Computed values

Compound	Method	Remark	Schottky barrier Φn [eV]	Schottky barrier Φp [eV]
TaNi2(001) contact to BaO(100)	r2SCAN+rVV10 with HSE06 band edges	this method failed a lab check: a barrier's change between two metals on one substrate	0.53	2.69
Si(001)–Y5Si3 interface, with Er segregation	r2SCAN with HSE06 band edges	this method failed its lab check; 4f levels left out	0.17	0.95
ScGe(010) contact to KGa3(112)	r2SCAN+rVV10 with HSE06 band edges	this method failed a lab check: a barrier's change between two metals on one substrate	0.41	0.11
MoS2 monolayer in contact with Sb(01-12)	r2SCAN+rVV10 with HSE06 band edges	this method failed a lab check: a barrier's change between two contacts, against spectra	0.307	1.771
AlGaN2(10-10)–Ta5B6 interface	r2SCAN with HSE06 band edges	this method failed its lab check	1.74	2.44
Nb3Te(111) contact to Cu2MgSiS4(010)	r2SCAN+rVV10 with HSE06 band edges	this method failed a lab check: a barrier's change between two metals on one substrate	1.45	1.66
HfB2 on InGaAs2(001)	r2SCAN with HSE06 band edges	this method failed a lab check: a barrier's change between two contacts on one III–V crystal; this method failed a lab check: a barrier's change between two nitrides or other such compounds on Si or Ge	-0.05	0.57
Cr3Si(110) contact to HfSe3(001)	r2SCAN+rVV10 with HSE06 band edges	this method failed a lab check: a barrier's change between two metals on one substrate	0.01	0.81
LaSn3 on GaN(0001)	r2SCAN with HSE06 band edges	this method failed its lab check	1.35	1.80
LaZn(100) contact to Ta3N5(110)	r2SCAN+rVV10 with HSE06 band edges	this method failed a lab check: a barrier's change between two metals on one substrate	0.23	2.01
NbAs(101) contact to Zn2SnO4(010) [spinel (110)]	r2SCAN+rVV10 with HSE06 band edges	this method failed a lab check: a barrier's change between two metals on one substrate	0.10	2.72
In2AsP(001)–Mo2B interface	r2SCAN with HSE06 band edges	this method failed its lab check	0.13	0.62